First-principles data

When a nanosheet of ordered In0.5Ga0.5S (R3m, no. 160) (2-layer slab) is calculated with PBE+D3(BJ), the cleavage energy is 0.31 J/m².
When a neutral Ge_Zn center (site 1 of 2) in ordered ZnSn0.5Ge0.5O3 (R3, no. 146) (40-atom host supercell) is calculated with GGA-PBE, the mean outward shift of the defect site's first shell of neighbours is 0.150 Å and the largest shift of a host atom is 0.152 Å.